DFT results

Calculations on a Si dangling bond (backed by two C and one N) near the interface of nitrided SiO2 on 4H-SiC(11-20) (0.6 Å into the 4H-SiC from interface 1, total charge +1, reaction: Si-H + H in a bond of the channel → bare Si + H2) with HISS + transition-state theory with a kT/h prefactor (remark: one path at one site in one model; the bonds that change differ from those named; the same calculation in HSE06 missed its lab check) yield a log10 of the zero-point-corrected forward rate per second (at 125 °C) of 2.5, a log10 of the zero-point-corrected forward rate per second (at 400 °C) of 7.0, a log10 of the zero-point-corrected reverse rate per second (at 125 °C) of -0.8 and a log10 of the zero-point-corrected reverse rate per second (at 400 °C) of 5.0. With r²SCAN+rVV10 + transition-state theory with a kT/h prefactor, we obtain for the Si_3≡Si• defect near the interface of SiO₂ on Si-strained Si₀.₇₅Ge₀.₂₅(001) (0.8 Å into the Si0.75Ge0.25 from interface 2, total charge 0, reaction: Si• + H2O → Si-OH + H) (remark: one path at one site in one model; the bonds that change differ from those named; the released atom ends up bonded, not free; the reactants have a lower arrangement; not checked against measurements) a log10 of the zero-point-corrected forward rate per second (at 125 °C) of 4.4 and a log10 of the zero-point-corrected forward rate per second (at 400 °C) of 8.1. With r²SCAN + transition-state theory with a kT/h prefactor, we obtain for an N DB (backed by 2 Si) near the Si(110)/nitrided SiO₂ interface (0.3 Å into the amorphous SiO2 from interface 2, total charge 0, reaction: N-H → bare N + H in a nearby bond) (remark: one path at one site in one model; not checked against measurements) a log10 of the zero-point-corrected forward rate per second (at 125 °C) of -22.9, a log10 of the zero-point-corrected forward rate per second (at 400 °C) of -8.0, a log10 of the zero-point-corrected reverse rate per second (at 125 °C) of 1.2 and a log10 of the zero-point-corrected reverse rate per second (at 400 °C) of 6.2. With HSE06 + transition-state theory with a kT/h prefactor, we obtain for V_O defect in the interface region of a-SiO₂ on a-InGaZnO₄, interface model 2 (3.4 Å into the amorphous InGaZnO4 from interface 2, total charge +2, reaction: H in the O vacancy + H on a nearby anion → the vacancy + H2) (remark: one path at one site in one model; more than one step, with one saddle converged; not checked against measurements) a log10 of the zero-point-corrected forward rate per second (at 125 °C) of -7.9 and a log10 of the zero-point-corrected forward rate per second (at 400 °C) of 0.8.